Calculated properties

Compound, Space group, Case, Functional, Remark, Enthalpy relative to the P42/mnm structure [meV/atom]
CS2, Cmce, at 1.5 GPa, RPA@r2SCAN, -, -15.77
sulfur (S), "P4_12_12, tetragonal", 4 GPa, HSE06+D3(BJ), -, 35.21
CTe2, Pa-3, at 2 GPa, PET-MAD-S 1.6 (machine-learned potential), doubtful: it includes the strain energy of another functional's geometry, -24.31